| crystal | symmetry | method | theoretical minimum direct band gap [eV] |
|---|---|---|---|
| MnTi(PO4)2 | P21/m | r2SCAN+U | 1.91 |